Simulation summary

Formula	Space group	System	Method	Result
(010) eta2-CuAl surface	-	top layer CuAl, then CuAl	r2SCAN meta-GGA	out-of-plane displacement of outer copper atoms (positive away from the slab centre) 0.00 Å
(100) ZnBe3Te4 surface	P-43m	top layer a half layer of Be, then 2 Te	r2SCAN meta-GGA	out-of-plane displacement of outer beryllium atoms (positive away from the slab centre) -1.31 Å